NiBi in Ibam / r2SCAN+rVV10 / cell volume per atom 22 Å³/atom
Cs₂CuS₂ in I4/mmm / DFT-r2SCAN / theoretical Eg 0.0 eV
CsAlS2 in I-42d / DFT-PBE / cell volume per atom 29 Å³/atom
Hf₅FeTe₂ in I4/mcm, treated as non-magnetic / r2SCAN+rVV10 / cell volume per atom 20 Å³/atom
LaZnAl₃ in I4mm / DFT-r2SCAN / ρ 4.66 g/cc / energy above the convex hull of competing phases -26 meV per atom / E_coh 3.71 eV atom⁻¹ / density of states at the Fermi level 0.27 per eV per atom
K10Pd5Cl24 in P4mm / HSEsol / ΔEf -1.4 eV atom⁻¹
TlIn₃S₅ in C2/m / r2SCAN+rVV10 / bulk elastic modulus 44 GPa
ZnSbO₂Cl in P2₁/m / HSE06+D3 / theoretical Eg 3.9 eV